Task: estimate the r²SCAN+rVV10 result for the (012) surface of Na2SbBr5 [P-1].
Answer: surface energy σ 0.18 J/m^2

As measured, TaSe2 (R-3m) has a density of 8.593 g/cm³ (CdCl2 type, powder, X-ray density).
Q: What does optB86b-vdW give for TaSe$_2$ (tantalum(IV) selenide) [R$\bar{3}$m, no. 166]?
A: The theoretical density is 8.42 g/cm3, the E$_{compound}$ − E$_{competing}$ phases is 27 meV/atom and the N(E$_F$) is 0.56 per eV per atom.

Task: estimate the DFT (PBEsol) result for CoGaGe$_4$Re$_2$ [Pnn2, no. 34].
Answer: theoretical density 11.26 g/cm3, E$_{compound}$ − E$_{competing}$ phases 22 meV/atom and N(E$_F$) 0.08 per eV per atom

Q: What does r2SCAN meta-GGA give for CrFKO$_4$Zn [P$\bar{1}$, no. 2]?
A: The computed E$_{gap}$ is 2.66 eV.

Task: estimate the r²SCAN+U result for Cr$_3$O$_{12}$Rh$_2$ [R$\bar{3}$, no. 148].
Answer: cell volume per atom 14.5 A^3/atom

Q: What does r2SCAN meta-GGA give for the (116) surface plane of P$_2$SnTeZn$_2$ [I$\bar{4}$m2, no. 119]?
A: The ionisation energy is 5.41 eV.

Task: estimate the r²SCAN with independent particles and HSE06's gap result for KS$_3$U [Pnma, no. 62].
Answer: electronic contribution to the relative permittivity at the independent-particle level 5.46, theoretical maximum solar cell efficiency for a film 30 nm thick 4.0 % and α(589 nm) 0.00 per μm

Q: What does DFT (PBEsol) give for C$_3$N$_4$Nb$_4$Sc$_3$ [R$\bar{3}$m, no. 166]?
A: The shear modulus of elasticity is 193 GPa and the Young's modulus E is 468 GPa.

Task: estimate the r2SCAN meta-GGA result for AlFe$_3$Ga [R$\bar{3}$m, no. 166].
Answer: cell volume per atom 13.7 A^3/atom

Q: What does HSE06 with spin-orbit coupling give for BiInS$_2$ [P$\bar{3}$m1, no. 164]?
A: The SOC-included electronic gap at the HSE06 level is 0.04 eV, the E$_{inv}$ (HSE06, negative for inverted bands) is -0.29 eV and the topologically nontrivial band gap calculated with HSE06 is 0.04 eV.

Task: estimate the HSE06 hybrid DFT result for Al$_3$BS$_6$ [P2$_1$/c, no. 14].
Answer: computed min. direct gap 3.89 eV

Task: estimate the r2SCAN meta-GGA result for the (10$\bar{1}$0) surface plane of AuCHf$_2$ [P6$_3$/mmc, no. 194].
Answer: surface energy σ 1.69 J/m^2

Q: What does linear response in r²SCAN give for InNi$_2$Zn [Fm$\bar{3}$m, no. 225] (spin-orbit: if heavy)?
A: The electron-phonon coupling strength from r²SCAN with any correction for spin-orbit interaction is 0.38.

Q: What does r²SCAN+rVV10 give for AlH$_6$K$_2$Na [Fm$\bar{3}$m, no. 225]?
A: The net magnetic moment μ is 0.00 μB/atom.

Q: What does r2SCAN meta-GGA give for rutile iron dioxide?
A: The B$_0$ is 139 GPa.

Task: estimate the r2SCAN meta-GGA result for CdZnTeI2 [Imm2].
Answer: theoretical density 4.94 g/cm3, E$_{compound}$ − E$_{competing}$ phases 21 meV/atom and cohesive energy E$_c$ 2.11 eV/atom